CuP3Si2 [P31, #144] | r²SCAN+rVV10 | bulk modulus K: 108 GPa
CsInRbSb2 [Pnma, #62] | r²SCAN+rVV10 | volume: 42.0 Å³ per atom
AlNbO6Sn2 [R3, #146], (0001) slab | r2SCAN | surface energy per unit area: 0.03 J/m^2
BiGa2Sb2 [P3m1, #156] | r2SCAN | heat of formation: -0.16 eV/atom
Mg14Ti7O12N9 [P-3m1] | r2SCAN | difference in reflectivity between polarization directions at a wavelength of 555 nm: 6 points
Ba5F19Nd3 [R3m, #160] | r2SCAN | volume: 16.1 Å³ per atom
HfTaC2 [R-3m], start: PBEsol | G0W0 from PBEsol | τ_e at 2 eV (G₀W₀, PBEsol starting point): 10.5 fs | electron IMFP at 2 eV from PBEsol-based G0W0: 8.1 nm | inelastic lifetime τ of 2 eV holes from PBEsol-based G0W0: 15.4 fs | hole λ_inel (2 eV, G₀W₀ on PBEsol): 11.2 nm | electron IMFP at 5 eV from PBEsol-based G0W0: 1.8 nm
Ba2BrSb [Fd-3m, #227], temperature: 300 | Boltzmann equation in PET-MAD, on a structure that the potential relaxed and DFT didn't | proportion of lattice thermal conductivity due to interband phonon tunnelling at room temperature (Boltzmann transport, machine-learned interatomic potential): 14.00 % | four-phonon scattering fraction for heat-carrying phonons at room temperature (BTE, MLIP): 15.0 % | κ-weighted median phonon MFP (MLIP, BTE, 300 K): 50.9 nm | lattice thermal conductivity κ_a at room temperature (Boltzmann transport, ML potential): 0.75 W/(m·K) | lattice contribution to the thermal conductivity along b at room temperature (Boltzmann transport, ML interatomic potential): 0.75 W/(m·K) | c-axis κ_lat at room temperature from Boltzmann transport with a machine-learned force field: 0.75 W/(m·K)